## TaNbCo4 (F-43m), Mo substituting for Nb, 1 in 4
DFT-PBEsol results
density of states within about 0.4 eV of the Fermi level: 1.489 states/eV per atom
spin polarisation near the Fermi level: -3.74 %

## Ag3Ga (Pm-3m)
r²SCAN+D4 results
remark: doubtful
density of states within about 0.4 eV of the Fermi level: 0.340 states/eV per atom

## FeI2, ultrathin sheet, under +0.5% of biaxial strain in its plane
DFT (r2SCAN) results
remark: not the ground state
density of states within about 0.4 eV of the Fermi level: 0.770 states/eV per atom
spin polarisation near the Fermi level: -99.75 %
largest spin moment on one atom: 3.520 μB

## CsW3O9 (No. 191), neutral vacant O site (4-fold site), 26-atom cell
DFT-PBE results
density of states within about 0.4 eV of the Fermi level: 0.174 states/eV per atom

## Ni3Fe (No. 139), Pt-on-Fe substitution, 1 in 8
DFT (r2SCAN) results
density of states within about 0.4 eV of the Fermi level: 0.823 states/eV per atom
spin polarisation near the Fermi level: -64.80 %
net spin moment of the cell: 38.56 μB
largest spin moment on one atom: 3.198 μB

## spinel FeCr2O4
DFT (r2SCAN) results
remark: doubtful
density of states within about 0.4 eV of the Fermi level: 0.389 states/eV per atom
spin polarisation near the Fermi level: 99.71 %

## WMoO4 (No. 65)
DFT (r2SCAN) results
density of states within about 0.4 eV of the Fermi level: 0.323 states/eV per atom

## YFe3 (No. 166), Co-on-Fe substitution (site 1 of 3), 3.7% Co
DFT (LDA) results
density of states within about 0.4 eV of the Fermi level: 1.000 states/eV per atom
spin polarisation near the Fermi level: -17.89 %
net spin moment of the cell: 49.65 μB
largest spin moment on one atom: 2.271 μB

## PtAuSn3Ge5 (No. 1)
DFT-PBE results
density of states within about 0.4 eV of the Fermi level: 0.373 states/eV per atom

## Sr (Im-3m), Cs substituting for Sr, 6.25% Cs
DFT-PBEsol results
remark: doubtful: the average over energy may be far from the value at the Fermi level itself, and can even change the other way
density of states within about 0.4 eV of the Fermi level: 1.286 states/eV per atom

## Rb2K3Ba3 (No. 51), neutral Ba-on-K antisite (next to 3 Ba, 7 K and 4 Rb), 32-atom cell
DFT-PBEsol results
density of states within about 0.4 eV of the Fermi level: 1.242 states/eV per atom

## HfTiTe4 (P-3m1), Nb substituting for Hf, 1 in 4
DFT-PBE results
density of states within about 0.4 eV of the Fermi level: 0.419 states/eV per atom

## SnGeSe4 (No. 12)
PBEsol+D3(BJ) results
remark: doubtful
density of states within about 0.4 eV of the Fermi level: 0.220 states/eV per atom

## Nb2InC MAX phase (No. 194), B-on-C substitution, 1 in 8
DFT-PBEsol results
density of states within about 0.4 eV of the Fermi level: 0.423 states/eV per atom

## TiCo (No. 166)
DFT-PBE results
density of states within about 0.4 eV of the Fermi level: 1.143 states/eV per atom
Drude plasma energy (mean over directions): 3.191 eV
Drude plasma energy (in the basal plane): 3.207 eV
Drude plasma energy (along c): 3.159 eV
resistivity times mean free path, ρλ (mean over directions): 11.50 10⁻¹⁶ Ω m²
resistivity times mean free path, ρλ (in the basal plane): 11.72 10⁻¹⁶ Ω m²

## BaAu5 (No. 191), La-on-Ba substitution, 1 in 6
DFT (r2SCAN) results
remark: doubtful
density of states within about 0.4 eV of the Fermi level: 0.372 states/eV per atom